{"compound": "hydrogenated amorphous silicon carbon nitride (SiCN:H) with 21 at.% H (model composition Si₄₆N₃₂C₂₆H₂₈)", "system": "reaction Si-N + H2O → Si-OH + H-N of one molecule with one Si-N bond, single typical site: bond length 1.79 Å, Si under attack with 4 N neighbors, departing N with 3 Si neighbors and angles to the bond of 115° and 124°", "method": "transition-state theory on r2SCAN+rVV10", "remark": "not checked against measurements; the glass is a bond-switching model; other bonds change too; includes the molecule's move from another atom, where it may react more easily; no tunnelling or back reaction", "log10 of the prefactor in s⁻¹ (including the zero-point term, 25 °C)": 14.7, "log10 of the prefactor in s⁻¹ (including the zero-point term, 400 °C)": 13.9, "log10 of the prefactor in s⁻¹ (including the zero-point term, 900 °C)": 13.7}
{"compound": "gas-phase dissociation In(vinyl)2⁻ → In(vinyl)⁻ + C2H3", "method": "ωB97M-V//ωB97X-D3(BJ)", "remark": "not checked against measurements", "dissociation energy at 0 K [eV]": 2.78}
{"compound": "the reaction hfac* + HI* → Hhfac* + I* on Ir(111)", "system": "Hhfac: hexafluoroacetylacetone (enol), hfac: hexafluoroacetylacetonate", "method": "RPBE//rev-vdW-DF2", "remark": "the top lies below the separated reactants or products", "activation barrier from the separately adsorbed reactants [eV]": -0.09}
{"compound": "OH-terminated α-cristobalite SiO₂(101) bearing 4.9 single Si–OH groups per square nanometer", "system": "C atom (in C8H13HfO; bonded to 3 H and O) of the adsorbed product of the step O-H* + Hf(MeCp)2Me(OMe) → O-Hf(MeCp)Me(OMe)* + MeCpH, surface concentration Γ = 0.61 nm⁻²", "method": "PBEsol ΔSCF on r2SCAN+rVV10 geometries", "remark": "not checked against measurements; the product may have lower forms", "core-level C 1s binding-energy shift (relative to C bonded to 3 H and O in gaseous Hf(MeCp)2Me(OMe)) [eV]": 0.13}
{"compound": "the reaction SiH3CH3* → SiH2CH3* + H* on Cu(111)", "method": "r2SCAN+rVV10//rev-vdW-DF2", "remark": "not checked against measurements", "reaction energy (each species adsorbed separately) [eV]": -0.53}
{"compound": "the gas-phase dissociative ionization e⁻ + ZrCl3(NH2) → ZrCl2(NH2)⁺ + Cl + 2 e⁻", "method": "CCSD(T)//ωB97X-D3(BJ)", "remark": "not checked against measurements", "thermochemical threshold energy at 0 K [eV]": 12.12}
{"compound": "indium zinc oxide (amorphous, 1 In per 1 Zn)", "system": "O atom (neighbours Zn at 1.93 Å (which has 4 O), In at 2.06 Å (3 O), In at 2.17 Å (5 O); 3.54 Å from the defect) at an O vacancy (charge +1; the missing O was bonded to 3 In; nearest metals In at 1.9 Å, In at 2.1 Å, In at 2.7 Å, Zn at 3.0 Å and Zn at 3.3 Å)", "method": "r2SCAN", "remark": "not checked against measurements; a learned potential made the glass; this form is never the stable one in HSE06", "isotropic ¹⁷O hyperfine coupling [MHz]": -22.8, "principal ¹⁷O hyperfine value (smallest in size) [MHz]": -9.2, "principal ¹⁷O hyperfine value (middle in size) [MHz]": -9.5, "principal ¹⁷O hyperfine value (largest in size) [MHz]": -49.7}
{"compound": "W", "space_group": "Im-3m", "system": "free-standing 1.11 nm thick (100) film, 7 atomic layers", "method": "r2SCAN", "remark": "the relaxation wasn't fully converged; magnetic here, unlike the bulk, perhaps spuriously; functionals differ widely on its moments", "largest atomic magnetic moment [μB]": 0.43, "lowest atomic magnetic moment (negative if opposed to the largest) [μB]": -0.08, "net sum of the atomic magnetic moments (per 7-atom cell) [μB]": 0.80}
{"compound": "w-AlN:Lu with Lu at 8.33% of cation sites", "system": "(0001)-oriented film at +2% biaxial strain, single Al₄₄Lu₄N₄₈ special quasirandom structure", "method": "r2SCAN+rVV10", "remark": "this method missed its lab check", "optical permittivity perpendicular to c": 4.46, "optical permittivity along c": 4.63}
{"compound": "indium zinc oxide (amorphous, 1 In per 2 Zn)", "system": "H atom (of a hydroxyl; nearest O at 0.992 and 1.70 Å; its O has In at 2.11 Å (which has 4 O), In at 2.18 Å (6 O)) at an O vacancy holding two H (charge +2; as one H on metal and a hydroxyl; the missing O was bonded to 2 In and 2 Zn; nearest metals Zn at 1.9 Å, In at 2.0 Å, In at 2.3 Å, Zn at 3.0 Å and Zn at 3.5 Å)", "method": "r2SCAN", "remark": "such values missed their lab check, which had only other elements; a learned potential made the glass", "quadrupole coupling C_Q of ²H [MHz]": 0.212, "field-gradient asymmetry η": 0.07}
{"compound": "isolated slab with 6 metal-atom layers built from bulk ferroelectric Pca21 ZrO₂ in the (001) orientation", "system": "polar axis [001], 4 H₂O added to each side of the 27 Å² surface cell, positive and negative refer to the as-cut polarization", "method": "PBEsol on r2SCAN+rVV10 geometries", "remark": "not checked against measurements", "energy of the crystal that it was cut from relative to the bulk monoclinic (P21/c) phase [meV per cation]": 52.3}
{"compound": "gas-phase dissociation Hdmap → dmap + H", "system": "parent molecule: 1-dimethylamino-2-propanol, dmap: 1-dimethylamino-2-propoxyl radical", "method": "ωB97M-V//ωB97X-D3(BJ)", "remark": "not checked against measurements", "bond dissociation energy at 0 K [eV]": 4.43}
{"compound": "substitutional Cl at the Ta site 3.3 Å below the Si-terminated TaSi₂(10-12) surface", "system": "structural relaxation displaces chlorine from the site", "method": "rev-vdW-DF2", "remark": "this method missed its lab check on pure metals; a host atom moved far off its site; metastable, as a structure with a displaced host atom lies over 1 eV lower", "substitution energy (Cl taken from gaseous HCl minus ½ H2, Ta returned to solid Ta) [eV]": 4.93, "segregation energy (from the like site 4.2 Å deep, negative if this site is favored) [eV]": -0.37}
{"compound": "isolated H adatom on free-standing single-layer antimonene (β phase)", "method": "HSE06", "remark": "such sites, shapes and spins missed their lab check", "net spin moment (charge +1) [μB]": 0.0, "distance from the H atom to its nearest neighbour, Sb (charge +1) [Å]": 1.70, "height of the H atom above the sheet's outer atomic plane (charge +1) [Å]": 0.90, "Bader charge of the H atom (charge +1) [e]": -0.25, "net spin moment (charge 0) [μB]": 1, "distance from the H atom to its nearest neighbour, Sb (charge 0) [Å]": 1.73}
{"compound": "the gas-phase dissociative ionization e⁻ + SnMe(NH2)3 → Sn(NH2)3⁺ + CH3 + 2 e⁻", "method": "CCSD(T)//ωB97X-D3(BJ)", "remark": "not checked against measurements; a structure keeps a stray imaginary mode", "thermochemical threshold energy at 0 K [eV]": 9.44}
{"compound": "clean β-Ga₂O₃(010)", "system": "reaction Ga(tfac)3* + 3 H* (on O) → Ga vacancy holding 3 H + Ga(tfac)3(g) (tfac = trifluoroacetylacetonate) at a top Ga atom (originally bonded to 3 O), cell area 1.37 nm²", "method": "ωB97M-V//r2SCAN+rVV10", "remark": "not checked against measurements; a state may be metastable; crowded by its periodic images; the surface is metastable, as it has a lower form", "desorption energy of the etch product [eV]": 4.37}
{"compound": "TiSi₂(001) (Strukturbericht C54, clean surface)", "system": "surface Si atom (bonded to 2 Si and 3 Ti, and to 2 C of the adsorbate; 0.1 Å below the adsorbate-free surface's top heavy atom) beside intact adsorbed CoCp(CO)2, surface concentration Γ = 0.64 nm⁻²", "method": "r2SCAN ΔSCF on r2SCAN+rVV10 geometries", "remark": "its lab check passed, but had no case like this; the thin slab distorts; the surface is metastable, as it has a lower form; at best metastable, as a reacted form is lower; a bond of the surface opens", "core-level Si 2p3/2 binding energy (from the Fermi level, calibrated to one measured line) [eV]": 99.51, "core-level Si 2p3/2 binding-energy shift (relative to the substrate's own line) [eV]": 0.53, "initial-state part of the Si 2p3/2 shift (relative to the substrate's own line) [eV]": 0.38, "final-state (screening) part of the Si 2p3/2 shift (relative to the substrate's own line) [eV]": 0.15}
{"compound": "a-InGaZnO (In:Ga:Zn = 2:1:1)", "system": "O atom (bonded to 3 In and 1 Ga; to 2 In and 1 Ga without the defect; 3.04 Å from the defect) at an O vacancy holding one H (charge -1; as H on metal; the missing O was bonded to 3 In and 1 Zn; nearest metals Ga at 1.6 Å, In at 1.7 Å, In at 2.4 Å, Zn at 3.0 Å and In at 3.6 Å)", "method": "r2SCAN", "remark": "such values missed their lab check; a learned potential made the glass; metals trap two of the electrons, and in HSE06 such forms are almost never as stable as charge +1", "quadrupole coupling C_Q of ¹⁷O [MHz]": 4.09, "field-gradient asymmetry η": 0.70}
{"compound": "InP (F-43m) with Be replacing 1.56% of the In atoms (3.1×10²⁰ cm⁻³)", "system": "regular array of uncharged dopant atoms, r2SCAN+rVV10-optimized cell of the undoped host, spin-orbit effects omitted", "method": "LAK on r2SCAN geometries", "remark": "not checked against measurements", "Fermi level below the valence band edge (undoped host with as many holes in rigid bands) [eV]": 0.106, "density of states at the Fermi level (undoped host with as many holes in rigid bands) [per eV per cm³]": 4.4e+21}
{"compound": "adsorbed CH₂CHCH₂ on Mo(110)", "method": "optB88-vdW//rev-vdW-DF2", "remark": "the same calculation in rev-vdW-DF2 missed its lab check", "formation energy (against CH4(g) and H2(g)) [eV]": 1.24}
{"compound": "beta-Si3N4", "space_group": "P63/m", "system": "Y on Si's site, charge +1, spin 1, about Cs symmetry, nucleus: N with 3 Si at 1.74 to 1.78 Å, 2.78 Å from the atom with the most spin, mean of 2 alike", "method": "PBEsol on HSE06 geometries", "isotropic ¹⁴N hyperfine coupling a [MHz]": 2.87, "axial ¹⁴N hyperfine coupling b (A∥ = a + 2b) [MHz]": 3.31, "quadrupole coupling eQVzz/h of ¹⁴N [MHz]": -1.15, "net spin on the atom (in its Voronoi cell) [electrons]": 0.123}
{"compound": "the reaction [RuCl2(CO)3]2(g) + 10 SiH3Cl(g) → Ru2Si3(s) + 7 SiCl2(g) + 6 CO(g) + 15 H2(g)", "method": "ωB97M(2) with measured sublimation enthalpies and rev-vdW-DF2's formation energy of the solid", "remark": "the same calculation in ωB97M-V missed its lab check", "reaction enthalpy at 298 K [eV]": 8.67}
{"compound": "baddeleyite-type hafnia", "system": "substitutional S on the O site, charge 0, on the O site with 3 Hf at 2.04 to 2.14 Å, atom: Hf with 6 O at 2.04 to 2.34 Å and 1 S at 2.37 Å, 2.4 Å from the defect", "method": "HSE06 ΔSCF on r2SCAN geometries", "remark": "such values missed their lab check, which had only other elements; the frozen core may make Hf's shifts 10 to 20% too large", "core-level Hf 4f binding-energy shift (relative to the perfect crystal) [eV]": -0.27}
{"compound": "cubic cobalt monosilicide", "space_group": "P2₁3, No. 198", "system": "substitutional Ag on the Co site", "method": "PBEsol + defect scattering theory", "remark": "not checked against measurements; only the initial slope, as a whole at.% may add far less; may not be converged with the cell's size", "residual resistivity in the dilute limit [μΩ cm per at.%]": 236}
{"compound": "gas-phase dissociation IrH(chd) → IrH + chd", "system": "chd: 1,3-cyclohexadiene", "method": "PBE0-D3(BJ)//ωB97X-D3(BJ)", "remark": "not checked against measurements", "bond dissociation energy at 0 K [eV]": 3.10}
{"compound": "Al(CH2CHCH2)I adsorbed on Al/Co-terminated CoAl(110)", "method": "rev-vdW-DF2", "remark": "this method missed its lab check", "formation energy (against Al(s), CH4(g), HI(g) and H2(g)) [eV]": -0.47}
{"compound": "reaction Rh(Cp)* → Rh* + (Cp)* on Rh(111)", "method": "r2SCAN+rVV10//rev-vdW-DF2", "remark": "the same calculation in rev-vdW-DF2 missed its lab check; DFT didn't follow the whole path; the slab's lower magnetic state isn't used", "activation barrier from the adsorbed reactant [eV]": 0.66}
{"compound": "V_OH defect (one H inside an O vacancy) in amorphous InGaZnO₄", "system": "Ga–H–In bridge in charge state -1, Ga–H 1.69 Å, H–In 1.98 Å, min. H···O separation 2.40 Å", "method": "r2SCAN", "remark": "a learned potential made the glass; this method's wavenumbers just missed their lab check", "highest harmonic wavenumber of H [cm-1]": 1593, "Bader charge of H [e]": -0.51}
{"compound": "amorphous In-Ga-Zn oxide (In:Ga:Zn = 3:1:1)", "system": "Zn atom (neighbours O at 1.90, 1.97, 2.00, 2.17 and 2.40 Å; nearest metal Zn at 2.92 Å), defect-free, quenched sample 4", "method": "r2SCAN ΔSCF", "remark": "not checked against measurements; a learned potential made the glass", "core-level Zn 2p binding-energy shift (relative to its element's mean in the defect-free film) [eV]": -0.31}
{"compound": "gas-phase dissociation AlMe2(iPr)⁺ → AlMe(iPr)⁺ + CH3", "method": "ωB97M-V//ωB97X-D3(BJ)", "remark": "not checked against measurements", "dissociation energy at 0 K [eV]": 1.62}
{"compound": "P6_3mc GaN", "system": "(0001) growth plane, -1% biaxial strain", "method": "r2SCAN+rVV10", "remark": "not checked against measurements", "longitudinal sound speed along c at open circuit [km/s]": 8.31}
{"compound": "the reaction 3 Ir(CH2CHCH2)3(g) + 5 SiH3N(CH3)2(g) → Ir3Si5(s) + 32/3 CH3CHCH2(g) + 5 HCN(g) + 21/2 H2(g)", "method": "RPBE//rev-vdW-DF2", "remark": "this method missed its lab check, putting depositions too far uphill", "electronic reaction energy [eV]": -2.34, "reaction free energy with each gas at 1 bar (200 °C) [eV]": -16.58, "reaction free energy with each gas at 1 bar (300 °C) [eV]": -19.20, "reaction free energy with each gas at 1 bar (400 °C) [eV]": -21.81}